Computed values

CaV(BO<sub>3</sub>)<sub>2</sub> in P-1, #2, calculated at 600 K
functional: r²SCAN+U
a-axis lattice thermal conductivity of a single 100 nm grain: 4.8 W/m-K
lattice thermal conductivity along the b axis within a single 100 nm grain: 4.8 W/m-K
lattice thermal conductivity along the c axis within a single 100 nm grain: 2.8 W/m-K

MoPO4 in Cmcm, at T = 300 K
functional: r²SCAN+U
median mean free path Λ of thermal energy carriers: 110 nm
median speed of heat-carrying phonons: 3.7 km s⁻¹
median phonon lifetime (heat-carrying modes): 23 ps

AgCd<sub>2</sub>GaSe<sub>2</sub>S<sub>2</sub> in Cm, #8
functional: r²SCAN and r²SCAN+rVV10
highest polar LO phonon frequency: 369 cm-1

GaAl<sub>3</sub>N<sub>4</sub> in Cm, #8
functional: DFT-r2SCAN
F<sub>vib</sub>(50 K): 94 meV/atom
F<sub>vib</sub>(100 K): 93 meV/atom
F<sub>vib</sub>(200 K): 89 meV/atom
F<sub>vib</sub>(298 K): 80 meV/atom
F<sub>vib</sub>(600 K): 22 meV/atom
F<sub>vib</sub>(1000 K): -106 meV/atom